Computed values

| compound | symmetry | method | states at the Fermi level per eV per atom of its element (Ti 3d) | states at the Fermi level per eV per atom of its element (C 2p) | states at the Fermi level per eV per atom of its element (O 2p) |
|---|---|---|---|---|---|
| Ti8CO3 | C2/m | r²SCAN | 0.67 | 0.13 | 0.044 |